{"formula": "bond cleavage in gaseous COCl2⁻ yielding CCl2⁻ and a neutral O atom", "xc": "ωB97M-V//ωB97X-D3(BJ)", "remark": "not checked against measurements", "dissociation energy at 0 K [eV]": 6.85}
{"formula": "InGaZnO4 (amorphous, low density, 5.24 g/cm³)", "case": "In atom (bonded to 5 O at 2.05 to 2.30 Å), defect-free quenched configuration #2", "xc": "HSE06 on r2SCAN geometries", "remark": "such values missed their lab check, which had only other elements; a learned potential made the glass", "quadrupole coupling C_Q of ¹¹⁵In [MHz]": 267}
{"formula": "Ge2N2Sr3", "sg": "P21/m", "case": "structure optimized with r2SCAN, axes chosen so that c > a > b", "xc": "PBEsol + Boltzmann transport with a constant relaxation time", "remark": "the same calculation in r2SCAN missed its lab check on Hall coefficients for a constant mean free path; so anisotropic that a polycrystal's value can lie far from the mean; numerically unsure, as it hardly conducts in one direction", "ordinary weak-field Hall coefficient at 295 K (negative if electron-like) (averaged over directions) [×10⁻¹⁰ m³/C]": 3.15}
{"formula": "zinc-blende Ge0.5Si0.5", "sg": "F-43m", "case": "Gd_Si, μi = μi(pure element) for every species", "xc": "rev-vdW-DF2 with HSE06 band edges", "remark": "not converged with the cell's size; the guest's 4f shell is frozen; not checked against measurements", "formation energy with Fermi level in mid gap [eV]": 1.50, "most stable charge with Fermi level in mid gap [e]": -1}
{"formula": "hydroxylated monoclinic HfO2(-111), with 2.3 terminal OH and 2.3 bridging OH per nm²", "case": "surface Hf atom (bonded to 6 O, and to O of the adsorbate; 2.0 Å below the adsorbate-free surface's top heavy atom; one of 2 alike) beside intact adsorbed Hf(OMe)4, coverage 0.76 per nm²", "xc": "PBEsol ΔSCF on r2SCAN+rVV10 geometries", "remark": "its lab check passed, but had no case like this; a bond of the surface opens; less sure for a transition metal in a compound", "core-level Hf 4f7/2 binding-energy shift (relative to the substrate's own line) [eV]": 0.02}
{"formula": "SiC", "sg": "P63mc", "case": "interstitial Cu at the quadruple Shockley stacking fault (4,4) on (0001), 4H polytype, Zhdanov numbers counted towards the Si face, charge +1", "xc": "HSE06 on r2SCAN geometries (VASP)", "remark": "not checked against measurements; uncertain by about 0.01 eV from the potential step across the fault", "segregation energy (on the lowest site in or beside the fault, negative if bound, from the side of the polar fault on which the guest's energy is lower) [eV]": 0.051}
{"formula": "gaseous SiHCl3", "xc": "PBE0-D3(BJ)", "dipole moment [D]": 0.80, "HOMO energy [eV]": -9.41, "calculated HOMO-LUMO gap [eV]": 8.99, "zero-point energy [kJ/mol]": 37.0, "standard entropy at 298 K [J/(mol K)]": 315, "harmonic wavenumber of the strongest infrared band [cm-1]": 600}
{"formula": "gaseous Ge(O)H2", "case": "name: dihydridooxogermanium", "xc": "ωB97M-V without VV10//ωB97X-D3(BJ)", "remark": "not checked against measurements", "mean static electronic polarizability [Å³]": 5.10}
{"formula": "ordered Hf0.5Zr0.5O2", "sg": "Pc", "case": "H_i, polar orthorhombic phase, Hf and Zr in alternate (001) planes, charge 0, spin 1/2, about C1 symmetry, nucleus: Zr with 7 O at 2.03 to 2.29 Å, 3.55 Å from the atom with the most spin", "xc": "HSE", "remark": "hardly checked against measurements for such a metal; this charge is never the stable one; much of the isotropic part may be the PAW potential's error; the isotropic part is numerically unsure by about 3 MHz; the orbital term is left out, and may be large; the isotropic part lacks core polarization", "isotropic ⁹¹Zr hyperfine coupling a [MHz]": -10.5}
{"formula": "bare TiN(100) surface", "case": "reaction Hthd → C11H19O2* + H* (by C-H scission, with the H going to the surface's N; Hthd = 2,2,6,6-tetramethyl-3,5-heptanedione (enol)), 1.78 nm² periodic slab, gas held at 10 Pa", "xc": "transition-state theory on r2SCAN+rVV10", "remark": "this method missed its lab check on sticking probabilities; with estimated vibrations", "log10 of the prefactor of the reaction from the adsorbed state in s⁻¹ (250 °C)": 14.4, "log10 of the rate constant of the reaction from the adsorbed state in s⁻¹ (250 °C)": -4.6}
{"formula": "interstitial Ru in amorphous HfSiO4", "case": "q = +2, cell-to-cell mean", "xc": "r²SCAN", "remark": "a learned potential made the glass", "Bader charge of Ru (at the transition state of migration) [e]": 1.16, "net spin moment (at the transition state of migration) [μB]": 2.7, "distance from Ru to its nearest atom (at the transition state of migration) [Å]": 2.03, "strain energy of the glass (at the transition state of migration) [eV]": 2.76}
{"formula": "Cu substitutional at the Se site of freestanding single-layer 2H-MoSe2", "xc": "HSE", "remark": "not checked against measurements", "formation energy when neutral (from fcc Cu and solid Se) [eV]": 3.22}
{"formula": "180° domain boundary on (21-30) in wurtzite ZnSe", "case": "IDB* model, kink interval 2½ cells, step mechanism: kink motion", "xc": "r2SCAN+rVV10", "remark": "not checked against measurements; small changes of the gap are unreliable", "calculated band gap (of a single domain, on the supercell's k-mesh) [eV]": 1.94, "calculated band gap (with the walls, on the supercell's k-mesh) [eV]": 1.97, "valence band edge relative to a single domain's [eV]": -0.01, "conduction band edge relative to a single domain's [eV]": 0.03}
{"formula": "the gas-phase dissociative ionization e⁻ + Ti(SiH3)(OMe)3 → Ti(OMe)3 + SiH3⁺ + 2 e⁻", "xc": "B2GP-PLYP-D3(BJ)//ωB97X-D3(BJ)", "remark": "not checked against measurements", "thermochemical threshold energy at 0 K [eV]": 10.20}
{"formula": "O vacancy with added N near the amorphous Al2O3/amorphous InGaZn4O7 interface", "case": "0.2 angstroms inside the InGaZn4O7 (amorphous) from interface 2", "xc": "HSE", "remark": "one site in one model", "net spin moment (charge state 0) [μB]": 1, "length of the N atom's shortest bond, to Al (charge state 0) [Å]": 1.899, "intrinsic atomic orbital (IAO) charge of the N atom (charge state 0) [e]": -0.87, "largest Hirshfeld spin of one atom, on N (charge state 0) [μB]": 0.77}
{"formula": "Al", "sg": "Fm-3m", "case": "interstitial-substitutional O-S pair, with S replacing Al and displaced from the ideal lattice site,, supercell: 108 sites, separation: 3.01 Å, shared host neighbors: 2, Al neighbors: 4 for O, 5 for S", "xc": "r²SCAN", "remark": "not checked against measurements; may include binding to the vacancy beside S", "binding energy (positive if they attract) [eV]": 0.352}